Within HSE06 ΔSCF on r2SCAN+rVV10 geometries, a Cl atom (bonded to Sn, and to Al of the surface) of intact adsorbed SnCl4 on Al2O3(0001) (α phase, clean surface) (surface coverage 0.73 nm⁻²) (remark: not checked against measurements; partly dissociated, with a bond stretched by over 18%; at best metastable, as a reacted form is lower) is found to have a core-level Cl 2p3/2 binding-energy shift (relative to Cl bonded to Sn in gaseous SnCl4) of -1.99 eV.